[PBEsol on r²SCAN+rVV10 geometries] Si-substituted anatase TiO2 (1 Si on Ti sites per 8 formula units), (101) film at -2% biaxial strain, space group Cm, the ideal anatase cell's axes (remark: not checked against measurements): mean Born effective charge of O along a = -2.96 e, mean Born effective charge of O along b = -3.09 e, mean Born effective charge of O along c = -2.67 e
[PBEsol on r²SCAN+rVV10 geometries] perovskite-type SrTiO3, coherently strained (001) film, biaxial ε∥ = -1%, I4cm symmetry, referred to pseudocubic axes with b ≥ a (remark: not checked against measurements): mean Born effective charge of O along a = -3.26 e, mean Born effective charge of O along b = -3.26 e, mean Born effective charge of O along c = -3.09 e
[PBEsol on r²SCAN+rVV10 geometries] Ruddlesden-Popper-type Ca3Zr2O7, fully relaxed, space group Cmc2_1, axes of the ideal Ruddlesden-Popper cell with a ≤ b (remark: not checked against measurements): mean Born effective charge of O along a = -2.65 e, mean Born effective charge of O along b = -2.65 e, mean Born effective charge of O along c = -2.55 e
[PBEsol on r²SCAN+rVV10 geometries] Al-doped rutile TiO2 with 2 Al replacing Ti and 1 O vacancy per 16 formula units, most energetically favorable configuration examined, (101) film epitaxially constrained to the MoO2 lattice, symmetry P1, ideal rutile parent-cell axes (remark: not checked against measurements; the rutile cell can't hold a distortion that may lower it; for one orientation of the dopants): mean Born effective charge of O along a = -2.41 e, mean Born effective charge of O along b = -2.54 e, mean Born effective charge of O along c = -3.33 e
[PBEsol on r²SCAN+rVV10 geometries] perovskite-phase SrTiO3 with 1 scandium and 1 niobium co-substituted for titanium in every 4 formula units, lowest-energy configuration found, zero stress, space group P1, pseudocubic axes with a ≤ b ≤ c (remark: not checked against measurements): mean Born effective charge of O along a = -2.96 e, mean Born effective charge of O along b = -2.96 e, mean Born effective charge of O along c = -3.05 e
[PBEsol on r²SCAN+rVV10 geometries] perovskite-type CaHfO3, coherently strained (001) film, biaxial ε∥ = -1%, P21/m symmetry, referred to pseudocubic axes with b ≥ a (remark: not checked against measurements): mean Born effective charge of O along a = -2.70 e, mean Born effective charge of O along b = -2.64 e, mean Born effective charge of O along c = -2.69 e
[PBEsol on r²SCAN+rVV10 geometries] perovskite-type BaSnO3, R-3m phase, (111) film, biaxial strain of -2%, a ≤ b ≤ c in pseudocubic notation (remark: not checked against measurements): mean Born effective charge of O along a = -2.40 e, mean Born effective charge of O along b = -2.40 e, mean Born effective charge of O along c = -2.40 e
[PBEsol on r²SCAN+rVV10 geometries] Ga-doped rutile TiO2 with 2 Ga replacing Ti and 1 O vacancy per 8 formula units, most energetically favorable configuration examined, (101) film epitaxially constrained to the RuO2 lattice, symmetry P1, ideal rutile parent-cell axes (remark: not checked against measurements; for one orientation of the dopants): mean Born effective charge of O along a = -2.84 e, mean Born effective charge of O along b = -2.72 e, mean Born effective charge of O along c = -3.19 e
[PBEsol on r²SCAN+rVV10 geometries] anatase cell of 24 TiO2 units in which aluminum replaces 2 of the titanium atoms and 1 oxygen atom is missing, lowest-energy configuration found, relaxed to zero stress, space group P2/m, parent anatase axes with a ≤ b (remark: not checked against measurements): mean Born effective charge of O along a = -3.14 e, mean Born effective charge of O along b = -3.00 e, mean Born effective charge of O along c = -2.75 e
[PBEsol on r²SCAN+rVV10 geometries] rutile-based superlattice of TiO2 and HfO2 layered parallel to the (001) plane, sublayers of 2 and 2 cation planes, stress-free I-4 structure, axes as in undistorted rutile, ordered a ≤ b (remark: not checked against measurements; functionals give different space groups): mean Born effective charge of O along a = -2.91 e, mean Born effective charge of O along b = -2.91 e, mean Born effective charge of O along c = -3.40 e
[PBEsol on r²SCAN+rVV10 geometries] cell of 16 MgO formula units in the NaCl structure with 8 Be substituting for Mg, one special quasirandom structure, stress-free, space group P1, pseudo-cubic axes ordered a ≤ b ≤ c (remark: not checked against measurements; the rock-salt cell is probably only metastable): mean Born effective charge of O along a = -1.91 e, mean Born effective charge of O along b = -1.89 e, mean Born effective charge of O along c = -1.91 e
[PBEsol on r²SCAN+rVV10 geometries] Sn-substituted anatase TiO2 (1 Sn on Ti sites per 8 formula units), epitaxial (001) film at 0% misfit strain, P-42m symmetry, axes referred to the undistorted anatase cell, a ≤ b (remark: not checked against measurements): mean Born effective charge of O along a = -3.07 e, mean Born effective charge of O along b = -3.07 e, mean Born effective charge of O along c = -2.71 e
[PBEsol on r²SCAN+rVV10 geometries] perovskite SrTiO3 with 1 Mg for Ti and 2 La for Sr in 8 formula units, lowest arrangement found, stress-free, space group P1, pseudocubic axes a ≤ b ≤ c (remark: not checked against measurements): mean Born effective charge of O along a = -3.02 e, mean Born effective charge of O along b = -3.00 e, mean Born effective charge of O along c = -3.03 e
[PBEsol on r²SCAN+rVV10 geometries] RP-phase Sr3Ti2O7 co-doped with 1 La at the Sr site and 1 Al at the Ti site per 2 f.u., lowest arrangement found, stress-free, space group Amm2, the ideal Ruddlesden-Popper cell's axes a ≤ b (remark: not checked against measurements): mean Born effective charge of O along a = -2.83 e, mean Born effective charge of O along b = -2.83 e, mean Born effective charge of O along c = -2.72 e
[PBEsol on r²SCAN+rVV10 geometries] Sc-doped rutile TiO2 with 2 Sc replacing Ti and 1 O vacancy per 8 formula units, most energetically favorable configuration examined, (101) film epitaxially constrained to the MoO2 lattice, symmetry P1, ideal rutile parent-cell axes (remark: not checked against measurements): mean Born effective charge of O along a = -2.55 e, mean Born effective charge of O along b = -2.70 e, mean Born effective charge of O along c = -3.12 e
[PBEsol on r²SCAN+rVV10 geometries] perovskite SrHfO3 with 1 Mg for Hf and 2 Ta for Hf in 8 formula units, lowest arrangement found, stress-free, space group P-1, pseudocubic axes a ≤ b ≤ c (remark: not checked against measurements): mean Born effective charge of O along a = -2.72 e, mean Born effective charge of O along b = -2.69 e, mean Born effective charge of O along c = -2.70 e
[PBEsol on r²SCAN+rVV10 geometries] perovskite-type SrTiO3, (111) film clamped to the lattice of LaNiO3, space group C2/m, pseudocubic axes a ≤ b ≤ c (remark: not checked against measurements): mean Born effective charge of O along a = -3.25 e, mean Born effective charge of O along b = -3.28 e, mean Born effective charge of O along c = -3.28 e
[PBEsol on r²SCAN+rVV10 geometries] Ruddlesden-Popper-type Ca3Hf2O7, (001) film at 0% biaxial strain, space group Cmc21, the ideal Ruddlesden-Popper cell's axes a ≤ b (remark: not checked against measurements): mean Born effective charge of O along a = -2.60 e, mean Born effective charge of O along b = -2.60 e, mean Born effective charge of O along c = -2.52 e
[PBEsol on r²SCAN+rVV10 geometries] anatase-type TiO2 doped with 1 Ti-site Sr and 2 O-site F per 16 formula units, lowest-energy configuration found, relaxed to zero stress, space group P-4m2, parent anatase axes with a ≤ b (remark: not checked against measurements): mean Born effective charge of O along a = -3.09 e, mean Born effective charge of O along b = -3.09 e, mean Born effective charge of O along c = -2.84 e, mean Born effective charge of F along a = -2.20 e, mean Born effective charge of F along b = -2.20 e, mean Born effective charge of F along c = -0.87 e
[PBEsol on r²SCAN+rVV10 geometries] rutile TiO2 with 4 Ti replaced by Ce in a supercell of 8 formula units, stress-free P1 structure, single quasirandom configuration, undistorted rutile axes chosen so that a ≤ b (remark: not checked against measurements; the rutile cell is partly reconstructed): mean Born effective charge of O along a = -2.63 e, mean Born effective charge of O along b = -2.71 e, mean Born effective charge of O along c = -3.22 e
[PBEsol on r²SCAN+rVV10 geometries] TiO2 (rutile, 16 f.u.) with Mg-for-Ti substitution (×1) and interstitial Mg (×1), lowest-energy configuration found, relaxed to zero stress, space group Cm, parent rutile axes with a ≤ b (remark: not checked against measurements; the rutile cell can't hold a distortion that may lower it): mean Born effective charge of O along a = -2.68 e, mean Born effective charge of O along b = -2.69 e, mean Born effective charge of O along c = -3.40 e
[PBEsol on r²SCAN+rVV10 geometries] anatase-type TiO2 doped with 1 Ti-site Gd and 1 O-site F per 8 formula units, lowest-energy ordering found, mechanically free, monoclinic Cm, ideal anatase axes chosen so that a ≤ b (remark: not checked against measurements): mean Born effective charge of O along a = -2.81 e, mean Born effective charge of O along b = -3.23 e, mean Born effective charge of O along c = -2.81 e, mean Born effective charge of F along a = -3.55 e, mean Born effective charge of F along b = -0.88 e, mean Born effective charge of F along c = -0.88 e
[PBEsol on r²SCAN+rVV10 geometries] a (001) superlattice of rock-salt MgO and BeO, 4 and 2 cation planes in turn, stress-free, space group Pmn21, pseudocubic axes a ≤ b (remark: not checked against measurements; the rock-salt cell is probably only metastable): mean Born effective charge of O along a = -1.94 e, mean Born effective charge of O along b = -1.94 e, mean Born effective charge of O along c = -1.99 e
[PBEsol on r²SCAN+rVV10 geometries] perovskite-type BaTiO3, (111) film at 0% biaxial strain, space group Cm, pseudocubic axes a ≤ b ≤ c (remark: not checked against measurements; functionals give different space groups): mean Born effective charge of O along a = -3.04 e, mean Born effective charge of O along b = -2.98 e, mean Born effective charge of O along c = -2.98 e